Calculated properties

## Sn<sub>3</sub>TiO<sub>5</sub> (Pmc2<sub>1</sub>)
r2SCAN results
hydrogenic acceptor binding energy: 27.0 meV
effective Bohr radius of a hydrogenic acceptor: 10.4 Å
static dielectric constant for point-charge screening: 24.7

## stannic sulfide (R-3m)
r²SCAN+rVV10 results
hydrogenic acceptor binding energy: 144.3 meV
effective Bohr radius of a hydrogenic acceptor: 4.3 Å
hydrogenic donor ionization energy E<sub>D</sub>: 55.0 meV
effective donor Bohr radius a<sub>D</sub>: 11.7 Å
static dielectric constant for point-charge screening: 11.4

## TiPb<sub>3</sub>O<sub>5</sub> (Pmc2<sub>1</sub>)
r2SCAN results
hydrogenic acceptor binding energy: 54.1 meV
effective Bohr radius of a hydrogenic acceptor: 6.1 Å
hydrogenic donor ionization energy E<sub>D</sub>: 25.5 meV
effective donor Bohr radius a<sub>D</sub>: 12.8 Å
static dielectric constant for point-charge screening: 21.8

## Li<sub>3</sub>TeF (Pm-3m)
r2SCAN results
hydrogenic acceptor binding energy: 22.6 meV
effective Bohr radius of a hydrogenic acceptor: 13.6 Å
hydrogenic donor ionization energy E<sub>D</sub>: 25.72 meV
effective donor Bohr radius a<sub>D</sub>: 12.5 Å
static dielectric constant for point-charge screening: 21.8

## Al<sub>3</sub>Li<sub>3</sub>Sb<sub>4</sub> (P-42m)
r²SCAN+rVV10 results
hydrogenic acceptor binding energy: 21.5 meV
effective Bohr radius of a hydrogenic acceptor: 23.9 Å
hydrogenic donor ionization energy E<sub>D</sub>: 25.7 meV
effective donor Bohr radius a<sub>D</sub>: 19.6 Å
static dielectric constant for point-charge screening: 14.0

## LiSrAs (P-6m2)
r²SCAN+rVV10 results
hydrogenic acceptor binding energy: 38.9 meV
effective Bohr radius of a hydrogenic acceptor: 10.9 Å
hydrogenic donor ionization energy E<sub>D</sub>: 53.9 meV
effective donor Bohr radius a<sub>D</sub>: 8.3 Å
static dielectric constant for point-charge screening: 16.6

## YGaS2 (R-3m)
r2SCAN results
hydrogenic acceptor binding energy: 2.8 meV
effective Bohr radius of a hydrogenic acceptor: 61.4 Å
hydrogenic donor ionization energy E<sub>D</sub>: 9.9 meV
effective donor Bohr radius a<sub>D</sub>: 16.6 Å
static dielectric constant for point-charge screening: 41.9

## spinel mercury thioindate
r2SCAN results
hydrogenic acceptor binding energy: 64.48 meV
effective Bohr radius of a hydrogenic acceptor: 6.2 Å
hydrogenic donor ionization energy E<sub>D</sub>: 4.1 meV
effective donor Bohr radius a<sub>D</sub>: 97.7 Å
static dielectric constant for point-charge screening: 18.0

## Li3InTe3 (Cmc21)
r²SCAN+rVV10 results
hydrogenic acceptor binding energy: 130.33 meV
effective Bohr radius of a hydrogenic acceptor: 5.2 Å
static dielectric constant for point-charge screening: 10.3

## MgZnAs4 (F222)
r2SCAN results
hydrogenic acceptor binding energy: 20.5 meV
effective Bohr radius of a hydrogenic acceptor: 23.3 Å
static dielectric constant for point-charge screening: 14.9

## NaKGe<sub>2</sub>O<sub>3</sub> (R32)
r2SCAN results
hydrogenic acceptor binding energy: 67.4 meV
effective Bohr radius of a hydrogenic acceptor: 10.5 Å
hydrogenic donor ionization energy E<sub>D</sub>: 80.4 meV
effective donor Bohr radius a<sub>D</sub>: 9.0 Å
static dielectric constant for point-charge screening: 10.2

## MgCdAs4 (P2221)
r2SCAN results
hydrogenic acceptor binding energy: 19.9 meV
effective Bohr radius of a hydrogenic acceptor: 25.0 Å
hydrogenic donor ionization energy E<sub>D</sub>: 13.9 meV
effective donor Bohr radius a<sub>D</sub>: 35.9 Å
static dielectric constant for point-charge screening: 14.4